At the PBE with independent particles and HSE06's gap, where absorption reaches 1 per μm level, KLi₂As (#59) (gap: HSE06, wavelength: 589, thickness: 500) shows a photon energy at α = 1 × 10⁴ cm⁻¹ of 1.47 eV.
At the r2SCAN+rVV10 with independent particles and HSE06's gap, where absorption reaches 1 per μm level, K₃P₄F₃ (#10) (remark: by direct transitions alone, 0.22 eV above the indirect gap) shows a photon energy at α = 1 × 10⁴ cm⁻¹ of 1.45 eV.